Computed values

crystal  space group  method  strongest infrared line [cm-1]  strongest infrared line's intensity [km/mol]  total infrared intensity [km/mol]  highest polar longitudinal frequency [cm-1]
AgPt(SO4)2  C2/m  r2SCAN and HSE06  846  3820  9229  1294
wurtz-kesterite Cu2ZnSiS4  -  r2SCAN meta-GGA  495  395  2181  530
copper manganese indium telluride (CuMnInTe3)  Cm  r2SCAN+rVV10 and PBEsol+U  179  109  621  209
CuPt-ordered GaAlAs2  R3m  r2SCAN meta-GGA  359  467  1059  385
C10H26O6P2Sn  P-1  r2SCAN+rVV10 and r2SCAN  1166  1474  7484  3129
zinc palladium oxide (Zn2Pd3O8)  C2/m  r2SCAN meta-GGA  500  1300  7238  688
Sr6CdHf(BO3)6  R-3  r2SCAN meta-GGA  1162  7448  24911  1372
lithium magnesium bromide (Li2MgBr4)  Cmmm  r2SCAN meta-GGA  163  486  1985  343
hafnium iron ruthenium silicide (HfFeRuSi)  F-43m  r2SCAN meta-GGA  217  2162  4340  338
yttrium tin fluoride (YSnF7)  P21  r2SCAN meta-GGA  563  372  2581  646
YPSe2S2  P-1  r2SCAN+rVV10 and r2SCAN  588  443  1615  611
perovskite CsCaH3  -  r2SCAN meta-GGA  514  6511  9362  1121
paramontroseite VO2  Pnma  r2SCAN+U and HSE06  204  1349  5082  877
Gd2SCl4  C2/c  r2SCAN and HSE06  218  489  1933  326
double perovskite LiLa2MoO6  -  r2SCAN+U and HSE06  314  1072  10688  700
indium aluminum chloride (InAlCl4)  Pnma  r2SCAN+rVV10 and r2SCAN  475  404  1312  525
lanthanum indium sulfide (LaInS3)  Pnma  r2SCAN meta-GGA  163  660  2858  324
distorted inverse spinel LiCuVO4  -  r2SCAN and HSE06  631  2112  5464  963
lithium strontium tantalum oxide (Li2SrTa2O7)  Cmcm  r2SCAN meta-GGA  583  2054  16031  921
V2OF7  Cm  r2SCAN+U+rVV10 and HSE06  767  672  3181  1118
K3Ho(PO4)2  P21/m  r2SCAN meta-GGA  1010  1877  8108  1133
AlVO3  P21/m  r2SCAN+U and HSE06  450  854  3626  911
CaZnOSe  P63mc  r2SCAN meta-GGA  336  818  1857  605
LiSr4B3N6  Im-3m  r2SCAN meta-GGA  1699  5139  10443  1732
potassium rhenium fluoride (K2ReF8)  Pnma  r2SCAN and HSE06  571  412  1894  649
Ba3GaS4Cl  Pnma  r2SCAN+rVV10 and r2SCAN  384  437  2792  414
AgSeF5  Cc  r2SCAN meta-GGA  390  548  2054  686
LN-type ZnSnO3  -  r2SCAN meta-GGA  415  1346  3430  705
nickel iron tantalum oxide (NiFeTa4O12)  Cmmm  r2SCAN+U and HSE06  279  7860  27034  875
barium aluminum oxide (BaAl2O4)  Ama2  r2SCAN meta-GGA  824  653  4257  958
Sr3Fe3NbSi2O14  P321  r2SCAN+U and HSE06  845  2781  20452  1016
copper gold telluride (CuAu3Te2)  R-3m  r2SCAN+rVV10 and r2SCAN  121  40.9  119  213